Simulation summary

| compound | symmetry | system | theory | remark | result |
|---|---|---|---|---|---|
| YZr5N6 | C2/m | (010) surface, 14.6 Å film | MS-PBEl | - | DOS within ~0.2 eV of EF 0.309 states/eV per atom |
| Mg6Pt5Ag(001) | P2/m | 20.5 Å film | vdW-DF3-opt2 | doubtful: it includes the strain energy of another functional's geometry | surface energy per unit area 1.36 J/m² |
| BaCaPt2Ga2 | P-3m1 | Mg substituting for Ca, 1 in 4 | PET-OMAD-S (machine-learned potential) | - | substitutional energy 0.44 eV |
| TbSeO3Cl(010) | Pnma | 7.0 Å film | PBEsol | - | mean distance to the closest neighbouring atom 1.961 Å; z_max − z_min of the slab's atomic positions 6.038 Å; shortest interatomic distance 1.696 Å |
| CaY2ZrP4 | P2/m | neutral vacant yttrium site (site 1 of 2), 32-atom cell | r2SCAN | - | average outward displacement of the defect's nearest neighbors 0.093 Å; maximum change in position of a host atom 0.121 Å |
| K3Ta2PbO9 | P-3m1 | neutral tantalum self-interstitial, 30-atom cell | HSE06 | - | DOS within ~0.4 eV of EF 0.074 states/eV per atom |
| Sr3MoO6 | R-3 | lanthanum-on-strontium substitution, 1 in 12 | DD-RSH-CAM | doubtful | calculated largest Eg near the Fermi energy 3.231 eV |
| SrAgZn2In | C2 | Li substituting for Ag, 1 in 5 | r²SCAN+SOC | doubtful: it includes the strain energy of another functional's geometry | substitutional energy 0.19 eV |
| TaB2 | P-3m1 | Cu substituting for Ta, 1 in 18 | optB88-vdW | - | DOS within ~0.4 eV of EF 0.293 states/eV per atom |
| K2PbMoWO8 | R3m | - | PBEsol | doubtful | conduction-band effective mass 1.73 m0 |
| Mg15Sb | P-6m2 | copper-on-magnesium substitution (site 2 of 5), 1 in 45 | PBEsol | - | DOS within ~0.4 eV of EF 0.400 states/eV per atom |
| SrIr4In6 | I-42m | - | optB88-vdW | doubtful: it includes the strain energy of another functional's geometry | formation energy -0.18 eV per atom |
| Sn2ZrF8 | C2/m | 2D sheet, 2 layers | HISS | - | conduction-band effective mass 2.01 m0 |
| Ti6V2CN3 | Cm | zirconium-on-titanium substitution (site 1 of 6), 1 in 18 | LDA | - | DOS within ~0.4 eV of EF 0.639 states/eV per atom |
| Mg7Sc | I4/mmm | neutral vacant magnesium site (next to 12 Mg), 72-atom cell, Mg-rich | PET-MAD-S 1.6 (machine-learned potential) | - | defect formation enthalpy ΔHf 0.92 eV |
| Cr2AgS4 | I41/amd | mercury-on-silver substitution, 1 in 4 | LDA+SOC | - | DOS within ~0.4 eV of EF 0.435 states/eV per atom; total magnetization of the cell 21.02 μB; highest spin moment of any atom 2.681 μB; largest absolute orbital contribution to an atom's magnetic moment 0.026 μB |